Ta2V3Rh in R-3m, #166 by PBEsol => bulk modulus 233 GPa
ordered Cs0.25K0.25Na0.5ZnP in I4mm, #107 by PET-OMAD-S (machine-learned potential) => bulk modulus 26 GPa
RbNaGeF6 in P312, #149 by PBEsol => bulk modulus 24 GPa
ZrTaV6 in Amm2, #38, using the ZrTaNb6 cell parameters by MACE-MPA-0 (machine-learned potential) (remark: doubtful: a control may not isolate what it is meant to, or may not be quite as described) => bulk modulus 61 GPa
Na2ZrSeO6 in R-3, #148 by PBEsol => bulk modulus 149 GPa
AgGaSO in P1, #1, P1 configuration, 60% heteroatomic pairs by SevenNet-0 (machine-learned potential) => bulk modulus 53 GPa
Y5NiS4 in I4/m, #87 by r2SCAN => bulk modulus 86 GPa
ScAl3N4 in P-43m by PBEsol => bulk modulus 184 GPa
1T-Lu2CCl2 by LDA => bulk modulus 48 GPa
BaMgSbH in P4/nmm, #129 by PBEsol => bulk modulus 35 GPa
CoIrGeSi3 in R3m, #160 by MACE-MPA-0 (machine-learned potential) => bulk modulus 168 GPa
Ti2RuAl2 in R3m, #160 by SevenNet-0 (machine-learned potential) => bulk modulus 125 GPa
Zr6C in P-31m by PBEsol => bulk modulus 107 GPa
gallium monoxide in Imm2, #44 by PBEsol => bulk modulus 69 GPa
TlUF6 in R-3, #148 by LDA+U (remark: doubtful) => bulk modulus 28 GPa
copper by optB88-vdW => bulk modulus 160 GPa [observed: bulk modulus 133 GPa (fcc)]
W3Pt in Pm-3n, #223, using the V3Pt cell parameters by HSE06 => bulk modulus 578 GPa
SrPdPO6 in P312 by HSE06 => bulk modulus 126 GPa
Zr4NbC5 in I4/m, #87 by SevenNet-l3i5 (machine-learned potential) => bulk modulus 232 GPa
BaScP2O8 in P-3m1, #164 by MACE-MPA-0 (machine-learned potential) => bulk modulus 66 GPa
Sc4RuCo in I422, #97, pressure: 4 GPa by HSEsol => bulk modulus 117 GPa
Ta7VC4 in Pm, #6 by PET-MAD-S 1.6 (machine-learned potential) => bulk modulus 250 GPa
GdY2Zn6Al6 in Fmmm, #69 by PET-OMat-S (machine-learned potential) => bulk modulus 78 GPa
Y3Ni2Zn3 in P-62m, #189 by MACE-MPA-0 (machine-learned potential) => bulk modulus 69 GPa